PH3 adsorbed on the α-cristobalite SiO2 (101) surface with 2.4 OSiMe3 nm⁻² and 2.4 OH nm⁻², adsorbed without dissociation, 0.61/nm² by RPA@PBEsol//r2SCAN+rVV10 (remark: not checked against measurements; one of several forms of this termination) => electronic adsorption energy ΔE_ads, exothermic negative -0.22 eV
CH2F2 on clean Si(100)-p(2×2) with buckled dimers, adsorbed without dissociation, 0.85/nm² by rev-vdW-DF2//r2SCAN+rVV10 (remark: the same calculation in r2SCAN+rVV10 missed its lab check) => electronic adsorption energy ΔE_ads, exothermic negative -0.27 eV
SnCl4 bound to hydroxylated α-Al2O3(0001), areal density of bridging OH 15.3/nm², adsorbed without dissociation, 0.73/nm² by ωB97M-V//r2SCAN+rVV10 (remark: not checked against measurements; a bond of the surface opens) => electronic adsorption energy ΔE_ads, exothermic negative -1.07 eV